Simulation summary

When LuNi₂B₂C (I4/mmm, no. 139) (at 4 GPa) is calculated with DFT-PBE, the volume is 10.4 Å³ per atom.